1. clean GaN(101̄0), Cl atom (in Cl2MoO2; bonded to Mo) of reacted MoO2Cl2 (split into ClMoO2 (on Ga and N) and Cl (on Ga)), surface coverage 1.01 nm⁻²: r2SCAN ΔSCF on r2SCAN+rVV10 geometries (remark: not checked against measurements; other products may be lower; less sure, as electrons probably drifted into a level that the hole pulls down) Cl 2p3/2 binding energy shift relative to Cl bonded to Mo in gas-phase MoO₂Cl₂ -2.45 eV, core-hole screening part of the Cl 2p3/2 CLS relative to Cl bonded to Mo in an isolated MoO₂Cl₂ molecule -1.64 eV
2. Ta/1T-SnS₂ monolayer with one upper-face S monovacancy (one Ta atom, no substrate), adsorption site on approach from below: r2SCAN+rVV10 Bader effective charge of Ta, positive for electron loss 2.00 e, Hirshfeld spin moment of Ta 0.25 μB, net spin magnetization 1 μB, shortest Ta-S distance 2.32 Å
3. an O vacancy holding two H in amorphous In-Zn oxide (In:Zn = 1:2), mean over sites: HSE06 (relaxed in HSE06) (remark: a learned potential made the glass; not checked against measurements; the RPA puts such levels lower in energy) (+2/0) transition level below the conduction band -0.73 eV, CTL (+2/0) depth from the CBM, including any downhill hop at each charge -0.71 eV
4. reaction LaCl₃(NH₃)(g) + e⁻ → LaCl₃(g) + NH₃⁺(g) + 2e⁻: CCSD(T)//ωB97X-D3(BJ) (remark: not checked against measurements) thermodynamic threshold (T = 0 K) 11.37 eV